{"compound": "ilmenite sodium antimonate", "space_group": "R-3", "system": "(11-20) surface, 5.3 Å film", "method": "HSE06", "remark": "doubtful: the cells may differ in a second way, such as a distortion that only some of them made, so their differences needn't come from the stated change", "computed smallest direct gap [eV]": 4.003, "observed": "bulk NaSbO3 (ilmenite, R-3): band gap = 3.6 eV"}
{"compound": "AsSb₃STe₂Se₃", "space_group": "Cm", "system": "Ti_Sb (next to 2 S, 2 Se and 1 Te), 1 in 9", "method": "LDA", "remark": "doubtful: the moment doesn't fit the electron count, so bands are partly filled on this k-mesh", "computed energy of the lowest unoccupied state relative to the highest occupied state [eV]": 0.000}
{"compound": "Sc5InN6", "space_group": "C2/m", "system": "(010) surface, 4.8 Å film", "method": "PBE", "E_surf [J m-2]": 2.95}
{"compound": "monoclinic silver telluride", "system": "(001) surface, 11.4 Å film", "method": "optB88-vdW", "WF [eV]": 4.36}
{"compound": "CSi3", "space_group": "R3m", "system": "In substituting for Si (next to 3 C), 1 in 21", "method": "PBE", "a-axis lattice constant [Å]": 3.450, "unit-cell edge length c [Å]": 17.80, "avg. dopant–NN distance (3 neighbors) [Å]": 2.347, "ΔV/V (per-atom volumes) [%]": 3.265}
{"compound": "Mg2SnBr6", "system": "sheet", "method": "PBEsol+D3(BJ)", "ionization potential (IP) [eV]": 6.49}
{"compound": "ZrSi2-type hafnium disilicide", "system": "(001) surface, 9.1 Å film", "method": "vdW-DF", "WF [eV]": 4.16, "observed": "HfSi2 (Cmcm): work function = 4.51 eV (298 K)"}
{"compound": "Pt₃TeSSe₄", "space_group": "Cm", "method": "PBE+D3(BJ)", "average DOS within approximately ±0.4 eV of the Fermi level [states/eV per atom]": 0.281, "mixing enthalpy with respect to C2/m Pt₃S₂Se₄ and C2/m Pt₃Te₂Se₄ [meV per atom]": 4.347}
{"compound": "Bi₂SeSI₂", "space_group": "Pmc2₁", "method": "LDA", "aggregate shear-wave velocity V_S [km/s]": 1.269, "Debye temperature derived from elastic moduli [K]": 135.7}
{"compound": "silver", "system": "neutral Nᵢ, 27-atom cell, from the pure elements", "method": "PBE", "energy of formation [eV]": 3.44}
{"compound": "ThIrGa", "space_group": "P31m", "system": "Ag_Ir (next to 3 Ga and 6 Th), 1 in 9", "method": "r2SCAN+SOC", "remark": "doubtful: it includes the strain energy of another functional's geometry", "substitution energy E_sub [eV]": 1.80}
{"compound": "Pt₂SSeTe₂", "space_group": "Pm", "method": "PBE", "remark": "doubtful: it includes the strain energy of another functional's geometry", "E_f [eV per atom]": -0.29}
{"compound": "cuprite (cuprous oxide)", "system": "(111) surface, 9.8 Å film", "method": "PBEsol", "E_surf [J m-2]": 0.91}
{"compound": "Li₄Al₃GaO₈", "space_group": "P1", "method": "r2SCAN", "average distance d_avg from Al to the 4 nearest atoms [Å]": 1.767}
{"compound": "SnGeSb₄Se₈", "system": "As_Se (site 4 of 8) in a sheet, 6.25% As", "method": "LAK", "remark": "doubtful", "WF [eV]": 5.14}
{"compound": "hafnium disulfide", "space_group": "P6₃/mmc", "system": "2D slab, 1 layer", "method": "rev-vdW-DF2", "computed band gap E_g [eV]": 1.07, "observed": "bulk HfS2 (phase not stated): band gap = 1.96 eV (single crystal, 298 K, indirect, E perpendicular to c, optical transmission)"}